DFT results

| Crystal | Symmetry | Method | Average volume per atom [A^3/atom] |
|---|---|---|---|
| trigonal SnHfS4 | P3m1, trigonal | PBE+D3(BJ) | 22.2 |